DFT results

Li2MgNi (111) surface (#216), without spin polarization by r2SCAN -> γ_surf 0.77 J m⁻²
CaCoGa5 (001) surface (#123), without spin polarization by r2SCAN -> γ_surf 0.82 J m⁻²
Th2CH2 (0001) surface (#164) by PBEsol -> γ_surf 0.84 J m⁻²
NaWO3 (010) surface (#62) by r2SCAN -> γ_surf 1.26 J m⁻²
ScPd5Sn (001) surface (#123) by r2SCAN -> γ_surf 1.42 J m⁻²
CdZnTeSe (01-18) surface (#160) by r²SCAN+rVV10 -> γ_surf 0.46 J m⁻²
Zn4TeO7 (100) surface (#216) by r2SCAN (remark: may be polar) -> γ_surf 0.81 J m⁻²
Sn2SeS (Pmc21), (001) surface by r²SCAN+rVV10 -> γ_surf 0.27 J m⁻²
ScTaFe4 (11-23) surface (#187) by r2SCAN -> γ_surf 2.58 J m⁻²
LiZnSiPN4 (121) surface (#82) by r2SCAN -> γ_surf 2.49 J m⁻²
Mn3Co20B6 (111) surface (#225) by r2SCAN -> γ_surf 2.37 J m⁻²
BeGa2SiN4 (I-4), (110) surface by r2SCAN -> γ_surf 3.36 J m⁻²
dmitryivanovite (monocalcium aluminate), (110) slab by r2SCAN -> γ_surf 1.50 J m⁻²
CaMgTe2 (10-14) surface (#166) by r²SCAN+rVV10 -> γ_surf 0.42 J m⁻²
Ag8Hg3RhSn4Te8Se8 (11-1) surface (#5) by r²SCAN+rVV10 -> γ_surf 0.40 J m⁻²
Cs3BiSe3 (110) surface (#198) by r²SCAN+rVV10 -> γ_surf 0.26 J m⁻²
Y2PtTe2 (01-13) surface (#164) by r²SCAN+rVV10 (remark: perhaps lowered by a distortion) -> γ_surf 0.30 J m⁻²
Ni2Ga2Si (01-11) surface (#156), without spin polarization by r2SCAN -> γ_surf 1.23 J m⁻²
Ag2CuTaTe4 (211) surface (#111) by r2SCAN (remark: may be polar) -> γ_surf 0.51 J m⁻²
Cs4NaSnWO3F9 (11-2) surface (#6) by r2SCAN -> γ_surf 0.25 J m⁻²
LiSr2SbTe (10-12) surface (#194) by r²SCAN+rVV10 -> γ_surf 0.73 J m⁻²
WMoO6 (010) surface (#14) by r2SCAN (remark: perhaps lowered by a distortion) -> γ_surf 0.53 J m⁻²
TbNiGa4 (Cmcm), (130) surface, no spin by r2SCAN -> γ_surf 1.21 J m⁻²
manganese gallate (001) surface (#91) by r²SCAN+U -> γ_surf 1.25 J m⁻²
BaPd (10-10) surface (#194) by PBEsol -> γ_surf 0.57 J m⁻²
Cs2Hg2I4Br2·H2O (Pc), (11-1) surface by r²SCAN+rVV10 -> γ_surf 0.23 J m⁻²
titanium monosilicide (111) surface (#63) by r2SCAN -> γ_surf 1.59 J m⁻²
SrAl2Te4 (110) surface (#70) by r²SCAN+rVV10 -> γ_surf 0.42 J m⁻²
Ba2BiAlSeS4 (210) surface (#62) by r²SCAN+rVV10 -> γ_surf 0.48 J m⁻²
CaLaAlSiO6 (211) surface (#216) by r2SCAN -> γ_surf 1.41 J m⁻²
La2W2O9 (111) surface (#60) by r2SCAN -> γ_surf 0.85 J m⁻²
CoAlO3 (010) surface (#33), without spin polarization by r2SCAN -> γ_surf 2.36 J m⁻²